r2SCAN predicts that a (101)-oriented orthorhombic WZrSi surface (No. 62) has a surface formation energy of 2.41 J/m^2.

the study of adsorption in HSE06 (starting from r2SCAN's structures) gives the (010) surface of HfGe (Cmcm) a hybrid-DFT (HSE06) adsorption energy for *H of 0.33 eV, a hybrid-DFT (HSE06) adsorption energy for *N of -0.04 eV and a HSE06 adsorption energy difference ΔE_H* − ΔE_N* of 0.37 eV.